| crystal | symmetry | system | theory | remark | result |
|---|---|---|---|---|---|
| diffusion of the O interstitial or interstitialcy along the (11-22) twin boundary in WC-type TaN | - | - | DFT-r2SCAN | not checked against measurements | migration energy barrier in the [1-100] direction 2.54 eV; migration energy barrier in the [11-2-3] direction 0.49 eV; minimum migration barrier over directions, relative to the bulk value -3.77 eV; migration barrier in the easiest direction minus the bulk's, plus the segregation energy -7.64 eV |
| C1 Ti1 | Fm-3m, no. 225 | Ir diffusing by the vacancy mechanism, substitutional on the C site, paired with V_C | PBEsol on r2SCAN geometries | not checked against measurements; activation energies built on it missed their lab check | migration energy for three-dimensional diffusion 2.43 eV; highest transition-state energy among the impurity hops, referenced to the ground-state impurity–vacancy complex 2.43 eV |
| N3 Ta4 | I4/mmm, no. 139 | interstitial vanadium diffusion, vacancy-ordered rock-salt structure | DFT-r2SCAN | not checked against measurements; the ideal crystal is unstable in this method | migration energy for three-dimensional diffusion 2.59 eV; formation energy of the highest transition state for V migration, referenced to bulk V 8.83 eV |
| Si2 Zr1 | Cmcm, no. 63 | Be diffusing by the vacancy mechanism, substitutional on the Si site, bound to V_Si, lattice parameters c < a < b | DFT-r2SCAN | not checked against measurements; activation energies built on it missed their lab check | diffusion barrier along [001] 1.35 eV; upper limit on the migration energy for diffusion in all three dimensions 1.70 eV; highest transition-state energy among the impurity hops, referenced to the ground-state impurity–vacancy complex 1.35 eV |
| Nb4N3 | I4/mmm | Cd migration by the interstitial mechanism | PBEsol on r2SCAN geometries | not checked against measurements | migration barrier within the (001) plane 3.32 eV; upper limit on the migration energy for diffusion in all three dimensions 4.39 eV; formation energy of the highest transition state for Cd migration, referenced to bulk Cd 10.08 eV |
| Si vacancy on Ru/Si-terminated Pnma Ru2Si(100) | - | bulk-terminated, minimum-surface-energy termination | RPBE | the same calculation in r2SCAN missed its lab check on pure metals' adatoms; its lowest form is Ru vacancy plus Ru on Si's site; a lower path may exist; a lower form of the defect may exist; may depend on the cell's size; uses lower magnetic states in which it wasn't relaxed; this ideal face wouldn't be stable in equilibrium | barrier height for migration crosswise to [010] 2.23 eV; E$_a$ of diffusion ⊥ [010], formation energy included, stoichiometric crystal at 300 °C 3.47 eV; E$_{TS}$ − E(lowest metastable state) on the migration path across [010] 2.06 eV |
| diffusion of the Si self-interstitial along the coincidence interface of B20 CoSi(001) with TiN(001) | - | surface cell ratio 4:9, misorientation 0°, ε1 = -2.4% and ε2 = -2.4% in TiN | DFT-r2SCAN | this method missed its lab check; an idealized interface; the host has moments that may be an artifact; not relaxed in its magnetic state; r2SCAN probably overstates its magnetism; the interface was relaxed in a higher electronic state | migration energy barrier in the [100] direction 2.31 eV; migration energy barrier in the [010] direction 2.06 eV |
| diffusion of the O self-interstitial in bulk monoclinic HfO2 | - | q = -2 | DFT-HSE06 | the same calculation in r2SCAN missed its lab check; no finite-size charge correction | migration activation energy 0.24 eV |
| NbSi2 | P6222 | Cu migration by the vacancy mechanism, on Si's site, paired with a vacancy of Si | DFT-r2SCAN | not checked against measurements; activation energies built on it missed their lab check | diffusion barrier along [001] 0.78 eV; upper limit on the migration energy for diffusion in all three dimensions 1.02 eV; highest transition-state energy among the impurity hops, referenced to the ground-state impurity–vacancy complex 0.78 eV |
| Ta | Im-3m, no. 229 | He$_{i}$ migration, path: the lowest for long-range travel | DFT-PBEsol | - | migration barrier E$_m$ 0.10 eV |
| diffusion of the pair of substitutional Si and a vacancy on Ni sites along the Σ5 (210)[001] symmetric tilt grain boundary in CsCl-type NiAl | - | - | RPBE | not checked against measurements; the defect's lowest form includes an antisite, and might come apart; a path might leave an antisite behind; a lower path may exist | migration energy barrier in the [001] direction 1.31 eV; migration energy barrier in the [1-20] direction 2.34 eV; minimum migration barrier over directions, relative to the bulk value -0.79 eV; migration barrier in the easiest direction minus the bulk's, plus the segregation energy -2.13 eV |
| C1 Ta2 | P-3m1, no. 164 | Nb$_{i}$ migration | PBEsol on r2SCAN geometries | not checked against measurements; a lower, disordered structure isn't counted | migration barrier within the (001) plane 2.88 eV; migration energy for three-dimensional diffusion 3.17 eV; formation energy of the highest transition state for Nb migration, referenced to bulk Nb 10.74 eV |
| C1 W2 | P-31m, no. 162 | Mg diffusing by the vacancy mechanism, substitutional on the W site, paired with V_W | RPBE on r2SCAN geometries | not checked against measurements; activation energies built on it missed their lab check | migration barrier within the (001) plane 3.19 eV; upper limit on the migration energy for diffusion in all three dimensions 3.28 eV; highest transition-state energy among the impurity hops, referenced to the ground-state impurity–vacancy complex 1.42 eV |
| Al3 Ni2 | P-3m1, no. 164 | Ge diffusing by the vacancy mechanism, substitutional on the Al site, paired with V_Al | optB86b-vdW on r2SCAN geometries | not checked against measurements; an upper bound; activation energies built on it missed their lab check | migration barrier within the (001) plane 0.75 eV; upper limit on the migration energy for diffusion in all three dimensions 1.09 eV; highest transition-state energy among the impurity hops, referenced to the ground-state impurity–vacancy complex 0.62 eV |
| diffusion of the pair of substitutional Sn and a vacancy on Al sites in bulk CsCl-type IrAl | - | - | DFT-PBEsol | not checked against measurements | migration activation energy 2.46 eV |
| Si1 Ti1 | Pnma, no. 62 | Bi diffusing by the vacancy mechanism, replacing silicon, paired with a silicon vacancy, with b < c < a | RPBE on r2SCAN geometries | not checked against measurements; an upper bound; activation energies built on it missed their lab check | diffusion barrier along [010] 3.47 eV; upper limit on the migration energy for diffusion in all three dimensions 4.06 eV; highest transition-state energy among the impurity hops, referenced to the ground-state impurity–vacancy complex 0.26 eV |
| B2 Ti1 | P6/mmm, no. 191 | Hf diffusing by the vacancy mechanism, substitutional on the Ti site, paired with V_Ti | DFT-r2SCAN | not checked against measurements; activation energies built on it missed their lab check | migration barrier within the (001) plane 6.65 eV; upper limit on the migration energy for diffusion in all three dimensions 10.93 eV; highest transition-state energy among the impurity hops, referenced to the ground-state impurity–vacancy complex 6.65 eV |
| C1 Zr1 | Fm-3m, no. 225 | Os diffusing by the vacancy mechanism, substitutional on the Zr site, paired with V_Zr | RPBE on r2SCAN geometries | not checked against measurements; a lower path may be missing; activation energies built on it missed their lab check | migration energy for three-dimensional diffusion 5.03 eV; highest transition-state energy among the impurity hops, referenced to the ground-state impurity–vacancy complex 4.84 eV |
| C1 Mo2 | Pbcn, no. 60 | Sn diffusing by the vacancy mechanism, replacing molybdenum, paired with a molybdenum vacancy, with a < c < b | PBEsol on r2SCAN geometries | not checked against measurements; activation energies built on it missed their lab check | migration energy for three-dimensional diffusion 3.99 eV; highest transition-state energy among the impurity hops, referenced to the ground-state impurity–vacancy complex 2.28 eV |
| Al3 Nb1 | I4/mmm, no. 139 | Ca diffusing by the vacancy mechanism, substitutional on the Al site, paired with V_Al | PBEsol on r2SCAN geometries | not checked against measurements; activation energies built on it missed their lab check | migration barrier within the (001) plane 1.40 eV; upper limit on the migration energy for diffusion in all three dimensions 2.04 eV; highest transition-state energy among the impurity hops, referenced to the ground-state impurity–vacancy complex 1.40 eV |
| diffusion of the interstitial O along the coincidence interface of Si-terminated CoSi2(111) with β-Si3N4(0001) | - | surface cell ratio 4:1, misorientation 0°, ε1 = -1.2% and ε2 = -1.2% in Si$_3$N$_4$ | DFT-PBEsol | the same calculation in r2SCAN missed its lab check; an idealized interface; depends on the coverage, as the cell is narrow | migration energy barrier in the [-101] direction 2.58 eV; migration energy barrier in the [1-21] direction 2.58 eV; minimum migration barrier over directions, relative to the bulk value 1.69 eV; migration barrier in the easiest direction minus the bulk's, plus the segregation energy -0.47 eV |
| diffusion of the pair of substitutional Mg and a vacancy on Si sites along the (011) twin boundary in C54 TiSi2 | - | a shortest, c longest | RPBE | not checked against measurements | migration energy barrier in the [100] direction 1.56 eV; migration energy barrier in the [01-1] direction 1.53 eV; minimum migration barrier over directions, relative to the bulk value 0.52 eV; migration barrier in the easiest direction minus the bulk's, plus the segregation energy -0.20 eV |
| N1 Ti2 | P4$_2$/mnm, no. 136 | Bi diffusing by the vacancy mechanism, substitutional on the Ti site, paired with V_Ti | optB86b-vdW on r2SCAN geometries | not checked against measurements; activation energies built on it missed their lab check | diffusion barrier along [001] 2.91 eV; upper limit on the migration energy for diffusion in all three dimensions 3.44 eV; highest transition-state energy among the impurity hops, referenced to the ground-state impurity–vacancy complex 2.91 eV |
| CuAu-I ordered InGaAs2 | P-4m2 | Br migration by the interstitial mechanism, an ordered alloy, path: the lowest for long-range travel within one plane, charge +1 | DFT-r2SCAN | not checked against measurements | migration barrier E$_m$ 1.21 eV |